First-principles data

r2SCAN+SOC gives holes in Ru2NbAl (Fm-3m) (remark: The undoped crystal's own electrons and holes change the coefficient by 10 μV/K or more up to 10²⁰ per cm³ at 300 K, up to 10²⁰ at 600 K and up to 10²⁰ at 900 K, and the second set's often at heavier doping and lower temperature too. Those values hang on the overlap, and on giving electrons and holes the same relaxation time. HSE06 gives these bands a gap of 0.19 eV) a Seebeck coefficient S at T = 900 K and doping concentration 1e+18 cm⁻³ of 16 μV K⁻¹, a Seebeck coefficient S at T = 900 K and doping concentration 1e+19 cm⁻³ of 19 μV K⁻¹, a Seebeck coefficient S at T = 900 K and doping concentration 1e+20 cm⁻³ of 46 μV K⁻¹ and a Seebeck coefficient S at T = 900 K and doping concentration 1e+21 cm⁻³ of 102 μV K⁻¹.

r2SCAN+SOC gives electron carriers in Ruddlesden-Popper Zr₂Ba₃S₇ (I4/mmm) (remark: The undoped crystal's own electrons and holes change the coefficient by 10 μV/K or more up to 10¹⁸ per cm³ at 900 K, and the second set's often at heavier doping and lower temperature too. Those values hang on the gap, and on giving electrons and holes the same relaxation time. r2SCAN usually makes a gap too narrow. HSE06 gives these bands a gap of 1.24 eV) a Seebeck coefficient S at T = 900 K and doping concentration 1e+18 cm⁻³ of -426 μV K⁻¹, a Seebeck coefficient S at T = 900 K and doping concentration 1e+19 cm⁻³ of -358 μV K⁻¹ and a Seebeck coefficient S at T = 900 K and doping concentration 1e+20 cm⁻³ of -171 μV K⁻¹.

DFT-r2SCAN predicts that orthorhombic NbInMg₂N₄ (Pmn2₁) (remark: signs depend on the cell's orientation) has an optical-phonon contribution to the Pockels tensor element r51 of -0.34 pm/V, an optical-phonon contribution to the Pockels tensor element r13 of -0.10 pm/V, an optical-phonon contribution to the Pockels tensor element r23 of 0.11 pm/V, an optical-phonon contribution to the Pockels tensor element r42 of 0.01 pm/V and an optical-phonon contribution to the Pockels tensor element r33 of -0.55 pm/V.

DFT-r2SCAN gives rhombohedral RhGdSr₃O₆ (R-3c) a net magnetic moment μ of 0.64 μ_B/atom.

r2SCAN+U predicts that monoclinic strontium iron niobate (P2₁/c) (300 K) has a cubic force at classical thermal amplitudes (% of harmonic) of 14, a % of heat-carrying phonon scattering from 4ph processes of 15 and a percentage of lattice thermal conductivity from wave-like tunnelling of 26.

r2SCAN+rVV10 predicts that orthorhombic CuYSrTe₃ (Cmcm) (remark: has imaginary modes) has a largest imaginary phonon frequency of -14 cm⁻¹, a highest phonon frequency ω_max of 195 cm⁻¹ and an ωLO,max at Γ of 195 cm⁻¹.

r2SCAN+U and HSE06 gives rhombohedral IrNi₂ZnO₆ (R3) an elastic modulus c15 of -12.4 GPa.

DFT-r2SCAN gives matlockite-type gadolinium oxychloride a u_rms of Gd along c at 298 K of 0.081 Å, a square root of the mean-square displacement (MSD) of Gd along an axis normal to c at 298 K of 0.071 Å, a u_rms of O along c at 298 K of 0.094 Å, a square root of the mean-square displacement (MSD) of O along an axis normal to c at 298 K of 0.073 Å, a u_rms of Cl along c at 298 K of 0.098 Å and a square root of the mean-square displacement (MSD) of Cl along an axis normal to c at 298 K of 0.113 Å.

DFT-r2SCAN predicts that tetragonal gallium(III) nitride (P4₂/mnm) (600 K) has a cubic force at classical thermal amplitudes (% of harmonic) of 20, a % of heat-carrying phonon scattering from 4ph processes of 11 and a percentage of lattice thermal conductivity from wave-like tunnelling of 0.00.

DFT-r2SCAN predicts that cubic PaBaO₃ (Pm-3m) (remark: has imaginary modes) has a largest imaginary phonon frequency of -164 cm⁻¹.

DFT-r2SCAN predicts that the Sc 2p core level of Y3ScO6 (Ia-3) (reference: scandium, in space group 194) has a binding energy relative to the valence band maximum of 398.78 eV, a shift in binding energy of 0.48 eV, an initial-state core-level shift of -2.17 eV and a core-level shift due to final-state effects of 2.65 eV.

DFT-r2SCAN gives LaCuSb2 (P4/nmm) a phonon energy ħω below which 50% of the resistivity ρ(77 K) arises of 11 meV.